DFT results

compound  case  functional  remark  result
dissociation step cyclo[CH(SiH2)CHCHCHCH]_ads → Cp_ads + SiH2_ads on a δ-Ni2Si(100) slab terminated by Ni (bulk cell axes b < a < c)  -  rev-vdW-DF2  not checked against measurements  reaction energy (each species adsorbed separately) 0.26 eV
a-In-Ga-O (cation ratio In:Ga = 1:5)  Ga atom (bonded to 4 O; 2.57 Å from the defect) at interstitial H (charge -1; as H on metal; nearest metals Ga at 1.6 Å, Ga at 2.6 Å, Ga at 3.1 Å, Ga at 3.2 Å and Ga at 3.3 Å)  LAK on r2SCAN geometries  such values missed their lab check; a learned potential made the glass; usually not the lowest form at this charge  quadrupole coupling C_Q of ⁷¹Ga 8.6 MHz
pristine W(110)  (cyclopentadienyl)tris(dimethylamido)hafnium adsorbed on a full inhibitor layer of butanoic acid (bound by nPrCOOH → C4H7O* + O* + ½ H2; 4.0 per nm²), less one molecule per cell,, 1.48 nm² surface unit cell  rev-vdW-DF2//r2SCAN+rVV10  not checked against measurements  molecular adsorption energy (negative if bound) -1.39 eV
a-In-Zn-O (cation ratio In:Zn = 1:2)  In atom (neighbours O at 2.08, 2.10, 2.11 and 2.17 Å; H at 1.95 Å; nearest metal Zn at 2.98 Å; 1.95 Å from the defect) at an O vacancy holding two H (charge +1; as two H on metals; the missing O was bonded to 2 In and 2 Zn; nearest metals Zn at 1.9 Å, In at 2.1 Å, In at 2.3 Å, Zn at 3.0 Å and Zn at 3.4 Å)  HSE06 on r2SCAN geometries  a learned potential made the glass; this form is never the stable one in HSE06  net s spin on the atom (in its PAW sphere) -0.001 electrons; net p spin on the atom (in its PAW sphere) 0.001 electrons; net d spin on the atom (in its PAW sphere) 0.001 electrons
bare Mo(110)  ordered monolayer of the phosphonic acid C10H6F17O3P (R-PO(OH)2 → RPO3H* + ½ H2, R = 1H,1H,2H,2H-perfluorodecyl), 3.58 molecules per nm², 1 per cell  rev-vdW-DF2  this kind of calculation missed its lab check  monolayer thickness (from the uncoated surface's top atom to the molecules', not counting H) 15.4 Å
grain boundary diffusion of P along the Σ5 (210)[001] symmetric tilt grain boundary in fcc Cu  -  r²SCAN  this method missed its lab check  segregation energy from its most stable site in bulk Cu (negative if bound) -0.90 eV
α-cristobalite SiO2(101) with a single-silanol density of 4.9 nm⁻²  band of the O-H stretch of OH bonded to Si (one mode per cell) at the reacting site after the step O-H* + Hf(OMe)4 → O-Hf(OMe)3* + MeOH, 1.6 nm² supercell  rev-vdW-DF2  such values missed their lab check in r2SCAN+rVV10; the product may have lower forms  harmonic wavenumber 3670 cm-1
a-Ga-Zn-O (cation ratio Ga:Zn = 5:1)  Ga atom (bonded to 5 O; 3.90 Å from the defect) at an O vacancy holding one H (charge +1; as H on metal; the missing O was bonded to 2 Ga and 2 Zn; nearest metals Ga at 1.9 Å, Zn at 2.0 Å, Zn at 2.3 Å, Ga at 2.4 Å and Ga at 3.2 Å)  r²SCAN  not checked against measurements; a learned potential made the glass; without the cell's charged background, about 0.2 eV higher per unit of positive charge; with the core hole its sign may differ  initial-state Ga 1s binding-energy shift (relative to its element's mean in the defect-free film) -0.30 eV; initial-state Ga 1s binding-energy shift (relative to the same atom without the defect) 0.10 eV